Computed values

Within ωB97M(2) with measured sublimation enthalpies, the reaction Ru(C6H6)(chd)(g) + 3 CH3OH(g) → Ru(s) + 2 cyclo[CH2CH2CH2CH2CHCH](g) + 3 HCHO(g) (chd: 1,3-cyclohexadiene) (remark: the same calculation in ωB97M-V missed its lab check) is found to have a reaction enthalpy at 298 K of 0.49 eV. the reaction Mo(CH2CHCH2)4(g) + 2 chd(g) → Mo(s) + 2 C6H6(g) + 4 CH3CHCH2(g) (chd: 1,3-cyclohexadiene) was studied in ωB97M(2) with measured sublimation enthalpies (remark: the same calculation in ωB97M-V missed its lab check), where its reaction enthalpy at 298 K equals -2.77 eV. Within ωB97M(2) with measured sublimation enthalpies, the reaction Ir(CH2CHCH2)3(g) + 9 (CH3)2NNH2(g) → Ir(s) + 9 CH3NCH2(g) + 9 HCN(g) + 33/2 H2(g) (remark: the same calculation in ωB97M-V missed its lab check) is found to have a reaction enthalpy at 298 K of 11.25 eV. Within ωB97M-V with measured sublimation enthalpies, the reaction Rh(C2H4)2Cp(g) + 5/4 chd(g) → Rh(s) + 25/12 C6H6(g) + 2 C2H4(g) + 5/4 H2(g) (chd: 1,3-cyclohexadiene) (remark: this method missed its lab check) is found to have a reaction enthalpy at 298 K of -1.24 eV.